Calculations on oxygen interstitial close to the amorphous ZrO2/amorphous Al2O3 interface (host a-Al2O3, depth from interface 2: 5.1 Å, bonded neighbors: 2 O at q = +2, 3 Al at q = -2) with DFT-HSE06 (remark: one site in one model; a metastable level; the defect moves or rebonds away from this site; not converged with the cell's size; this method missed its lab check; includes rebonding) yield a Franck–Condon (vertical) transition level from charge -1 to -2, above Ev of a-ZrO2 of 4.10 eV, an E(q = -2, geometry of q = -1) − E(q = -2, relaxed geometry) of 2.46 eV and a mass-weighted atomic displacement on charge capture or emission, ΔQ (-1/-2) of 10.4 amu^½ Å.